Computed values

compound, space group, case, method, remark, substitution energy [eV]
RbSr₂BiO₅, No. 71, "N-for-O substitution (NO) (6-fold site), 1 out of 20", r2SCAN, -, 5.1
A15 Ti₃Ir, -, "Re-for-Ir substitution (ReIr), 1 out of 8", PBEsol, -, 1.8
niobium(II) sulfide, No. 164, "Mn-for-Nb substitution (MnNb), 1 out of 18", PET-OMat-S (machine-learned potential), -, 0.8
Zr₃AlC₂ MAX phase, No. 194, "Mg-for-Zr substitution (MgZr) (6-fold site), 1 out of 24", PBEsol, -, 3.7
Rb₄PtAs₂, No. 166, "Te-for-As substitution (TeAs), 1 out of 8", r²SCAN+SOC, doubtful: it includes the strain energy of another functional's geometry, -1.3
Cd4SSe3, Pmn21, "Te substituting for Se (site 1 of 2), 1 in 12", r²SCAN+D3(BJ), doubtful: it includes the strain energy of another functional's geometry, 0.5
MgTl₂MnF₆, No. 225, "O-for-F substitution (OF), 1 out of 18", PBEsol, -, 1.8
HfTaSSe₃, No. 156, "F-for-S substitution (FS), 1 out of 4", PET-MAD-S 1.6 (machine-learned potential), doubtful: it includes the strain energy of another functional's geometry, -1.7
RbLiCrO4, P63, "Hg substituting for Li, 1 in 6", r²SCAN+rVV10, -, 4.7
silver tetracyanoborate, No. 215, "Au-for-B substitution (AuB), 1 out of 4", PBEsol, -, 3.4
L21 NbCo₂Al, -, "Sb-for-Nb substitution (SbNb), 1 out of 8", r2SCAN, -, 1.8
RuPtAl₂, No. 123, "Pd-for-Pt substitution (PdPt), 1 out of 8", r2SCAN, -, 0.4
Hf3ZrO, P1, "P substituting for O (next to 5 Hf and 1 Zr), 1 in 6", PBEsol, -, 4.2
Y₂RuCo, No. 123, "Ni-for-Co substitution (NiCo), 1 out of 8", MACE-MPA-0 (machine-learned potential), -, -0.6
Pt₂Zn₃Sn₂, No. 194, "Ag-for-Zn substitution (AgZn) (9-fold site), 1 out of 18", PBEsol, -, 0.8
Ge₂N₂O, No. 8, "Ta-for-Ge substitution (TaGe), 1 out of 12", LDA, doubtful: it includes the strain energy of another functional's geometry, -0.5
ordered In₀.₅Al₀.₅Bi, No. 122, "Zn-for-In substitution (ZnIn), 1 out of 8", PET-MAD-S 1.6 (machine-learned potential), -, 0.5
Ba₂SH₂, No. 164, "Sb-for-S substitution (SbS), 1 out of 6", r2SCAN, -, 3.9
ordered Hf₂Ge₀.₅Si₀.₅, No. 124, "Ti-for-Hf substitution (TiHf), 1 out of 16", PBEsol, -, 0.3
H₂MnOCl₂, No. 62, "N-for-O substitution (NO), 1 out of 8", LDA, doubtful: it includes the strain energy of another functional's geometry, 3.0
PtNi₃Si₂, No. 99, "Ge-for-Si substitution (GeSi) (next to 5 Ni and 4 Pt), 1 out of 8", r²SCAN+SOC, doubtful: it includes the strain energy of another functional's geometry, 0.8
MgLa2Al7, P-4m2, "Cd substituting for Al (site 1 of 5), 1 in 28", r²SCAN+SOC, -, -0.1
YbMnSb₂, No. 129, "Fe-for-Mn substitution (FeMn), 1 out of 8", BEEF-vdW, doubtful: it includes the strain energy of another functional's geometry, 0.3
Na₂BeGeSe₄, No. 82, "Al-for-Ge substitution (AlGe), 1 out of 4", PBEsol+D3(BJ), doubtful: it includes the strain energy of another functional's geometry, -0.3